With RPBE, we obtain for the fcc Cu(001) / Al-terminated θ-CuAl2(001) junction (layers listed bottom to top, 29:5 commensurate supercell, up to 0.7% strain, close-packed directions misaligned by 3° between successive crystals) (remark: the same calculation in r2SCAN missed its lab check; an idealized interface) a work of adhesion of CuAl2 on Cu of 1.88 J/m^2. Calculations on the fcc Ir(111) / 1 atomic plane of bcc Mo(110) / fcc Ir(111) junction (listed from the bottom up, matched at 15:14:15 surface cells, strained by up to 1.4%, each crystal's close-packed rows turned from the last one's by 11° then 11°, the two leads twinned) with RPBE (remark: the same calculation in r2SCAN missed its lab check; an idealized interface; a layer is distorted or partly rebuilt) yield a thermodynamic work of adhesion, Mo/upper Ir interface of 5.63 J/m^2.